Calculated properties

r2SCAN+rVV10 run on tetragonal Ag2 Ge1 Hg1 Se4 in I-42m, #121 finished: calculated density = 6.38 g/cm^3, decomposition energy ΔE_d (compound minus competing phases) = 22 meV/atom, E_coh = 2.95 eV/atom
r²SCAN run on Ba3CuZn3 in Imm2 finished: calculated density = 5.00 g/cm^3, decomposition energy ΔE_d (compound minus competing phases) = 42 meV/atom, E_coh = 2.19 eV/atom, total density of states (TDOS) at E_F = 0.74 per eV per atom
r²SCAN run on tetragonal Ho2 O2 Sb1 in I4/mmm, #139 finished: calculated density = 8.38 g/cm^3, decomposition energy ΔE_d (compound minus competing phases) = -36 meV/atom, total density of states (TDOS) at E_F = 0.12 per eV per atom
r2SCAN+rVV10 run on monoclinic Ge5 Se6 in C2/m, #12 finished: calculated density = 5.67 g/cm^3, decomposition energy ΔE_d (compound minus competing phases) = 88 meV/atom, E_coh = 3.49 eV/atom, total density of states (TDOS) at E_F = 0.36 per eV per atom